## GaP (F-43m), interstitial Ni at the Ga core of the 30° Shockley partial, Burgers vector 1/6⟨112⟩, line along ⟨110⟩, glide plane (111), core structure: glide set, with its core atoms paired along the line, one defect per 15.4 Å of line
HSE06 on r2SCAN geometries results
remark: the same calculation in r2SCAN missed its lab check in Si
dislocation binding energy for a Fermi level 0.71 eV above the valence band maximum, positive if attractive: 0.67 eV
dislocation binding energy for a Fermi level 1.96 eV above the valence band maximum, positive if attractive: 0.58 eV

## aminated monoclinic-phase HfO$_{2}$(001) surface with 3.8 nm⁻² bridging NH$_{2}$ plus 3.8 nm⁻² bridging OH, band of the Mo-O stretch of O bonded to Mo (one mode per cell) at the reacting site after the step N-H* + MoO2Cl2 → N-MoO2Cl* + HCl, A$_{cell}$ = 1.1 nm²
rev-vdW-DF2 results
remark: not checked against measurements; the product may have lower forms
IR band intensity per simulation cell (electric field along the surface normal): 69 km/mol

## HCOOH adsorbed on (0001)-oriented ruthenium after prior adsorption of 1.3 C₅H₅ groups per nm², lateral cell area: 1.59 nm²
r2SCAN+rVV10//rev-vdW-DF2 results
remark: the same calculation in rev-vdW-DF2 missed its lab check on clean surfaces
ΔE$_{ads}$ (negative for stable adsorption): -1.01 eV

## adsorbate-free Pt (111) facet, C atom (bonded to 2 H, O and C) of intact adsorbed EtOH, adsorbate coverage of 0.94 per nm²
r2SCAN+rVV10 results
smallest bond length d(C–H): 1.09 Å
largest bonded C–H distance: 1.10 Å
bonded C–O distance: 1.46 Å
carbon–carbon bond length: 1.50 Å
vertical offset Δz from the highest non-H atom of the pre-adsorption surface: 3.1 Å

## bare Ge(100), with buckled dimers (p(2×2)), N atom (in C2H6N; bonded to 2 C, and to Ge of the surface) of the adsorbed product of the step Ta(NMe2)5 → Ta(NMe2)4* + NMe2*, coverage 0.78 per nm²
r2SCAN ΔSCF on r2SCAN+rVV10 geometries results
remark: its lab check passed, but had no case like this; the product may have lower forms
N 1s binding energy (referenced to the vacuum level of the adsorbate-free surface, calibrated to one measured line): 402.85 eV

## the gas-phase insertion WH2Cp2 + SiHCl → WH(SiH2Cl)Cp2
PW6B95-D3(BJ)//ωB97X-D3(BJ) results
remark: the same calculation in ωB97M-V missed its lab check on activation energies
ΔH‡ (298 K, singlet path, vs. separated reactants): -44.5 kJ/mol

## aqueous cleavage of the Si-C bond of Si(OH)F2-CH2SiH3 (a cluster model of SiC or SiCO) by water (helped by ethylenediamine), plus 3 explicit H2O, etchant conc. 1 M, proceeding associatively on a path other than the lowest found
ωB97M-V/SMD//B3LYP-D4 results
remark: this method missed its lab check
overall free-energy barrier ΔG‡ (25 °C, largest climb from the reactants or any earlier minimum): 131.9 kJ/mol

## amorphous HfO$_{2}$/monolayer WSe$_{2}$ stack, Hf atom (bonded to 6 O at 1.97 to 2.25 Å and 1 F at 2.13 Å; bonded to the added F; 2.3 Å into the amorphous HfO2 from the interface) at an O dangling bond (backed by two Hf) with F in place of the O (charge 0; 1.4 Å into the amorphous HfO2 from the interface) in a stack
HSE06 ΔSCF on HSE06+D3(BJ) geometries results
remark: atoms' shifts narrowly missed their lab check; one small model of the interface; the frozen core made Hf's shifts 21% too large in test molecules
Hf 4f BE shift (reference: mean peak position inside the amorphous HfO$_{2}$, defect absent): 0.22 eV

## amorphous SiO$_{2}$ surface with 4.1 fluorine atoms per square nanometer, etch step (*O)2SiF2 + CH3F(g) → (*O)SiF3 + *OCH3 (CH3F breaking the Si-O back bond; once the site has reacted with 1 HF), Si site with initial bond lengths Si-F 1.56, 1.57 Å and Si-O 1.60, 1.60 Å, breaking the 1.60 Å bond, 1.45 nm² cell
HSE06-D3(BJ)//r2SCAN+rVV10 results
remark: one edge is a state of the slab's back; one patch of a glass that a learned potential made; one site of one small amorphous model; the surface is metastable, as it has a lower form
theoretical initial thin-slab band gap including surface states: 7.67 eV
highest occupied level of the slab relative to the vacuum level before reaction: -9.83 eV
slab conduction band minimum (CBM) including surface states, relative to vacuum, before reaction: -2.16 eV
theoretical band gap of the thin slab at the transition state, including surface states: 4.45 eV
theoretical HOMO–LUMO gap of the thin slab with the reaction products adsorbed, including surface states: 7.26 eV

## GaAlSb$_{2}$ (P$\bar{4}$m2, #115), S$_{\mathrm{Sb}}$ defect, alloy with an ordered atomic arrangement
r2SCAN+rVV10 results
QTAIM charge of the S atom with the defect in the +1 charge state: -1.35 e

## three-coordinated Ge defect (2 × Ge, 1 × O neighbors) near the interface of Ge(001) with HfO$_{2}$, 0.4 Å into the Ge from interface 2, the lower (001) face of Ge against HfO2, total charge 0, reaction: Ge-H + H2O → Ge-OH + H2
hybrid DFT (HSE06) results
remark: one path at one site in one model; an end point may not be fully relaxed; may include a change elsewhere in the stack; the path dips below its start; not checked against measurements
reaction energy ΔE$_{r}$ (E$_{FS}$ − E$_{IS}$): -0.09 eV

## reaction SiBr* + H* → HBr* + Si* on Mo/Si-terminated tetragonal MoSi2(110)
harmonic transition-state theory on optB88-vdW//rev-vdW-DF2 results
remark: the same calculation in rev-vdW-DF2 missed its lab check on barriers; the path's real top is probably higher; only an estimate, as no saddle converged
log10 k$_{fwd}$ (s⁻¹ per site, unit coverages) at 200 °C: -0.7
log10 k$_{fwd}$ (s⁻¹ per site, unit coverages) at 300 °C: 1.6
log10 k$_{fwd}$ (s⁻¹ per site, unit coverages) at 400 °C: 3.2
log10 of the reverse rate coefficient in s⁻¹ per surface site at 300 °C, for unit coverages of the reacting species: 9.2

## amorphous In-Ga oxide (In:Ga = 2:1), In atom (bonded to 6 O; 3.67 Å from the defect) (the higher in coupling of 2 such) at an O vacancy (charge 0; the missing O was bonded to 2 In and 1 Ga; nearest metals In at 1.6 Å, Ga at 1.7 Å, In at 2.6 Å, In at 3.3 Å and In at 3.6 Å)
DFT (r2SCAN) results
remark: such values missed their lab check, which had only other elements; a learned potential made the glass
¹¹⁵In quadrupolar coupling constant C_Q: 423 MHz
electric field gradient asymmetry parameter: 0.66

## clean InSb(110) surface, reaction Zn(C2H5)2(g) → ZnC2H5* + C2H5* (dissociative adsorption; ZnC2H5 goes to the Sb atom and C2H5 to the In atom) at two bonded surface atoms (bare In and bare Sb), lateral cell area of 1.80 nm²
transition-state theory on HSE06-D3(BJ)//r2SCAN+rVV10 results
remark: r2SCAN+rVV10 missed its lab check on barriers
log10 of the surface reaction rate constant in s⁻¹, starting from the adsorbed state, at 300 °C: 7.6
log10 of the surface reaction rate constant in s⁻¹, starting from the adsorbed state, at 400 °C: 8.3
log10 of the surface reaction rate constant in s⁻¹, starting from the adsorbed state, at 500 °C: 8.8

## hawleyite (CdS), Te$_{\mathrm{S}}$ defect
hybrid DFT (HSE06) results
remark: a charge may not be stable
trap level E$_{t}$ − E$_{v}$ (0/2+): 0.04 eV
trap depth E$_{c}$ − E$_{t}$ (0/2+): 2.07 eV

## amorphous indium gallium oxide with an atomic In:Ga ratio of 3:1, O atom (bonded to 3 In and 1 Ga at 1.84 to 2.52 Å), quenched, defect-free, sample ID 5
r2SCAN with semicore states results
remark: such values missed their lab check; a learned potential made the glass; the sign means little, as η is near 1
NQCC C_Q for ¹⁷O: -3.48 MHz

## reaction Ni(iPr-amd)* → Ni* + iPr-amd* on Al-terminated NiAl(100), iPr-amd: N,N'-diisopropylacetamidinate
harmonic transition-state theory on RPBE//rev-vdW-DF2 results
remark: no saddle was found on the path
log₁₀ of the forward rate constant k$_{f}$ (s⁻¹) at 200 °C: 6.2
log₁₀ of the forward rate constant k$_{f}$ (s⁻¹) at 300 °C: 7.6
log₁₀ of the forward rate constant k$_{f}$ (s⁻¹) at 400 °C: 8.6
log10 of the reverse rate coefficient in s⁻¹ per surface site at 300 °C, for unit coverages of the reacting species: -0.7

## cubic Y2O3 (Ia-3), N on O's site next to a vacancy of Y, charge -1, spin 1/2, on the Y site with 6 O at a mean 2.28 Å, about C1 symmetry, nucleus: Y with 6 O at 2.22 to 2.37 Å, 3.31 Å from the atom with the most spin
PBEsol on HSE06 geometries results
remark: this charge is never the stable one; the isotropic part lacks core polarization
A$_{iso}$(⁸⁹Y): -1.36 MHz
A$_{dip}$(⁸⁹Y) (A∥ = A$_{iso}$ + 2A_dip): -0.46 MHz

## perovskite SrZrO3 with 1 Al for Zr and 1 interstitial H in 8 formula units, lowest arrangement found, stress-free, space group P1
DFT (LDA) results
remark: not checked against measurements
theoretical electronic band gap: 3.7 eV

## the gas-phase ligand exchange PtH(CH3)2Cp + BH3 → PtH2(CH3)Cp + BH2CH3
ωB97X-D3(BJ) results
S(TS) − S(separated reactants) at 298 K and 1 bar on the singlet spin surface: -156.4 J/(mol K)
zero-point energy correction to the activation enthalpy from separated reactants (singlet pathway): 9.7 kJ/mol

## CH$_{3}$C(CH$_{3}$)CH$_{3}$(ads) → CH$_{3}$C(CH$_{2}$)CH$_{3}$(ads) + H(ads) on RuAl(110) with mixed Al/Ru termination
harmonic transition-state theory on r2SCAN+rVV10//rev-vdW-DF2 results
remark: the same calculation in rev-vdW-DF2 missed its lab check on barriers; the slab's lower magnetic state isn't used
log10 of the reverse rate coefficient in s⁻¹ per surface site at 300 °C, for unit coverages of the reacting species: 4.9

## near-interfacial oxygen vacancy in the HfO$_{2}$/GaN(0001) system, HfO$_{2}$/GaN interface #1 (Ga-polar, (0001)), 0.8 Å on the amorphous HfO$_{2}$ side, bonded to 1Ga+2Hf
hybrid DFT (HSE06) results
remark: one site in one model; one charge is only metastable; includes a wider rearrangement of the stack; not converged with the cell's size; this method missed its lab check; includes rebonding
configuration coordinate displacement ΔQ for the 0/-2 transition: 27.7 amu^½ Å

## adsorbed magnesium cluster of 3 atoms on clean InP(110), lowest total energy among the structures sampled, no cluster-surface reaction
r2SCAN+rVV10 results
remark: this method missed its lab check; may include a change of the surface itself; the intact adatom is only metastable; the flat form isn't level
island binding energy per atom with respect to well-separated adatoms (> 0 if bound): -0.01 eV
single-atom removal energy, referenced to an isolated adatom on the surface: 0.45 eV

## borophosphosilicate glass with a 3:2:14 molar ratio of boron to phosphorus to silicon (model composition Si$_{28}$B$_{6}$P$_{4}$O$_{75}$), reaction Si-O + H2S → Si-SH + H-O of one molecule with one Si-O bond, one bond chosen as representative, 1.62 Å long, coordination 4 O at the attacked Si and 2 Si at the leaving O, angle at that O 136°
r2SCAN+rVV10 results
remark: this method missed its lab check on reaction energies; the glass is a bond-switching model
energy of reaction from the separated gas molecule and glass, negative when energetically favored: 1.16 eV